First-principles data

Calculations on the model's only Si atom bonded to three O and one H in the amorphous SiO2 in a stack of SiO2 on Si0.5Ge0.5(001) strained to Si with PBEsol on HSE06 geometries (remark: atoms' shifts narrowly missed their lab check; one small model of the interface; the alloy is an ordered stand-in; the frozen core made Si's shifts 12% too large in test molecules; includes this model's interface dipole) yield an initial-state Si 2p binding-energy shift (relative to the mean line inside the Si0.5Ge0.5) of 1.06 eV.

Calculations on the model's only Si atom bonded to three O and one H in the amorphous SiO2 in a stack of SiO2 film on the Si(110) substrate with PBEsol on HSE06 geometries (remark: atoms' shifts narrowly missed their lab check; one small model of the interface; the frozen core made Si's shifts 12% too large in test molecules; includes this model's interface dipole) yield an initial-state Si 2p binding-energy shift (relative to the mean line inside the Si) of 0.63 eV.